Calculated properties

La2Y4Sn3O2 (space group I4/mmm) was studied in r2SCAN meta-GGA, where its La 5d PDOS per atom integrated over occupied states equals 1.9, its E_F-referenced center of mass of the occupied La 5d partial DOS equals -2.01 eV, its La 4f PDOS per atom integrated over occupied states equals 0.1, its E_F-referenced center of mass of the occupied La 4f partial DOS equals -1.68 eV, its Y 4d PDOS per atom integrated over occupied states equals 1.8 and its E_F-referenced center of mass of the occupied Y 4d partial DOS equals -2.88 eV.